zircon-type scandium orthovanadate, missing vanadium atom (Va_V) by r²SCAN with HSE06 band edges (remark: further charges may be stable) => number of unpaired electrons per defect of charge -5 0.00
AgPO₃ (silver(I) metaphosphate) [#14], (10-1) face, top layer O, then Ag, PO₂, O and P, from the bulk band edges by DFT-HSE06 => conduction band minimum below the vacuum level 3.75 eV
HfO₂ (hafnium dioxide) [#29], zirconium-vacancy pair (Zr_Hf–V_Hf) by DFT-HSE06 (remark: the host may rearrange around Zr_Hf–v_Hf(-1); Zr_Hf–v_Hf can rearrange into a lower defect; the host may rearrange around v_Hf(-1); v_Hf can rearrange into a lower defect) => binding energy Eb ((Zr_Hf-V_Hf)¹⁻ from Zr_Hf⁰ + V_Hf¹⁻, > 0 is attractive) 0.04 eV
Ag₃Sn₂Ge₃P₆ (110) [#217], top layer half a plane of Ag, then Ge₂P₃, from the bulk band edges by DFT-r2SCAN => conduction band minimum below the vacuum level 4.67 eV
Na₂Sn(OH)₆ (sodium hexahydroxostannate(IV)) [#148], (10-11) face, top layer OH, then Na, from the bulk band edges by DFT-HSE06 => conduction band minimum below the vacuum level 0.98 eV
YCuOSe [#129], yttrium-on-copper antisite (Y_Cu), optimal growth conditions for forming the defect by r²SCAN with HSE06 band edges => formation energy at the VBM for charge state +2 1.82 eV, formation energy at the VBM for charge state +1 3.16 eV, formation energy at the VBM for charge state 0 4.75 eV, formation energy at the VBM for charge state -1 6.76 eV, formation energy at the VBM for charge state -2 8.88 eV, formation energy at the VBM for charge state -3 11.28 eV
NiCu₂Zn₅ (101) [#139], top layer half a plane of Zn, then Zn and Cu by DFT-r2SCAN => scalar surface stress ½ Tr f (positive if tensile) 1.4 N/m
Ti3CN2 [Immm], (010) surface, ending in Ti3CN2 over Ti3CN2 by DFT-r2SCAN => scalar surface stress ½ Tr f (positive if tensile) 4.0 N/m
wurtzite gallium monophosphide, small electron polaron by DFT-r2SCAN (remark: no self-trapped carrier was found) => self-trapping energy EST 0.00 eV
Hf₂InN (10-11) [#194], top layer In, then Hf by DFT-r2SCAN => vacuum work function 3.76 eV
K₂MnP₂S₆ (010) [#14], top layer K, then S, from the bulk band edges by r²SCAN+rVV10 => conduction band minimum below the vacuum level 2.25 eV
Cu₂PtO₅ (001) [#15], top layer half a plane of O, then half a plane of Pt, half a plane of O and O by DFT-r2SCAN => surface energy per unit area 1.41 J/m2
BaTi₂O₅ (BT2) [#12], (100) face, top layer O, then TiO, from the bulk band edges by DFT-HSE06 => VBM depth below vacuum 6.77 eV
BaAl₂Ge₂ (001) [#62], top layer Ba, then Ge by DFT-r2SCAN => vacuum work function 2.91 eV
PbFCl-type neodymium oxide chloride, zirconium-for-neodymium substitution (Zr_Nd), optimal growth conditions for forming the defect by r²SCAN with HSE06 band edges => formation energy at the VBM for charge state +1 -3.51 eV, formation energy at the VBM for charge state 0 1.08 eV, formation energy at the VBM for charge state -1 7.24 eV, formation energy at the VBM for charge state -2 13.68 eV
Mg₄RhCu (110) [#97], top layer Mg, then RhCu by DFT-r2SCAN => vacuum work function 3.87 eV
BaCoN₃ (001) [#12], top layer N, then N and Ba, from the bulk band edges by DFT-HSE06 => VBM depth below vacuum 4.51 eV
BaAu2GeS4 [C2221], (001) surface, ending in half a plane of Ba over S by DFT-r2SCAN => outward relaxation of surface Ba atoms relative to the slab center -0.67 Å
Bi₂B₈O₁₅ (bismuth octaborate) [#2], (001) face, top layer O, then BiB₂O₃ by DFT-r2SCAN => outward relaxation of surface O atoms relative to the slab center -0.23 Å
TiV15O24 [P1], (010) surface, ending in half a plane of O over half a plane of V, half a plane of O, 2 O and TiV and, on the other side, ending in half a plane of O over half a plane of V, half a plane of O, 2 V, 2 O, 2 O, 2 V, 2 O, 2 V, 2 O, 2 O, 2 V, 2 O and 2 V by DFT-r2SCAN => mean E_surf 1.85 J/m2, average of the principal surface stresses (mean of both faces, tension positive) -0.7 N/m
HfZrO₄ (hafnium zirconate) [#7], silicon-tungsten pair (Si_Hf–W_Hf), ordered alloy by DFT-HSE06 (remark: some electrons of Si_Hf–W_Hf(-6) may be the host's own; Si_Hf–W_Hf(-6) may not be converged; the host may rearrange around Si_Hf–W_Hf(-6); some electrons of Si_Hf(-2) may be the host's own; some electrons of W_Hf(-4) may be the host's own) => binding energy Eb ((Si_Hf-W_Hf)⁶⁻ from Si_Hf²⁻ + W_Hf⁴⁻, > 0 is attractive) -0.38 eV
C₆H₈Cl₂O₄Pb₂ (001) [#14], top layer Cl (out of HOCl), then PbH (out of PbHCO), half a plane of H, HCl (out of HOCl), O (out of HOCl), half a plane of H, CO (out of PbHCO), C, C, C, C, PbHCO, 2 H, HOCl, HO (out of HOCl) and 2 H by r²SCAN+rVV10 => outward relaxation of surface Cl atoms relative to the slab center -0.04 Å
GaSe₁₋ₓSₓ (x = 0.375) [#194], random-alloy phase by DFT-HSE06 => K-valley conduction band energy relative to the VBM 2.28 eV
TbPdGa₂ (010) [#63], top layer Tb, then 2 Ga by DFT-r2SCAN => outward relaxation of surface Tb atoms relative to the slab center -0.11 Å